Computed values

When one Ta atom on free-standing monolayer GaSe with one Se vacancy in the upper face is calculated with HSE06+rVV10 on r²SCAN+rVV10 geometries (remark: not checked against measurements; the atom pulls one of the sheet's from its place; leaving the opening costs more), the permeation barrier across the sheet, referenced to the lowest-energy site is 2.51 eV.